First-principles data

| Crystal | Space group | System | Method | Remark | Principal ⁸⁷Sr hyperfine value (smallest in size) [MHz] | Principal ⁸⁷Sr hyperfine value (middle in size) [MHz] | Principal ⁸⁷Sr hyperfine value (largest in size) [MHz] |
|---|---|---|---|---|---|---|---|
| tetragonal SrTiO3 | I4/mcm | Na on Sr's site next to Na on Sr's site, charge -1, spin 1/2, about C1 symmetry, nucleus: Sr with 12 O at 2.59 to 2.93 Å, 2.79 Å from the atom with the most spin | hybrid DFT (HSE06) | this charge is never the stable one; some of the distortion may be the host's own; the isotropic part lacks core polarization | 2.59 | 2.93 | 3.09 |